HSE06//r2SCAN+rVV10 gives Si(111), with one OH on each top Si atom, after replacing 5.2 OH per nm² by F (1.15 nm² cell) (remark: r2SCAN+rVV10 missed its lab check on level shifts) a change in the vacuum level from the unmodified surface, with potentials aligned deep in the slab of 1.36 eV.